| formula | case | functional | result |
|---|---|---|---|
| gaseous 1,3-C4F6⁻ | doublet, anion of: hexafluoro-1,3-butadiene | ωB97X-D3(BJ) | lowest Hirshfeld partial charge on any F atom -0.14 e; most positive Hirshfeld charge on a single F atom -0.11 e; lowest Hirshfeld partial charge on any C atom -0.10 e; most positive Hirshfeld charge on a single C atom -0.02 e; lowest spin population on an individual fluorine atom from Hirshfeld analysis 0.00; max. Hirshfeld spin on any one F atom 0.06 |
| gaseous CF3OCF=CF2⁻ | doublet, anion of: perfluoro(methyl vinyl ether) | ωB97X-D3(BJ) | lowest Hirshfeld partial charge on any F atom -0.17 e; most positive Hirshfeld charge on a single F atom -0.12 e; lowest Hirshfeld partial charge on any C atom -0.15 e; most positive Hirshfeld charge on a single C atom 0.25 e; Hirshfeld charge q(O) -0.20 e; lowest spin population on an individual fluorine atom from Hirshfeld analysis 0.00 |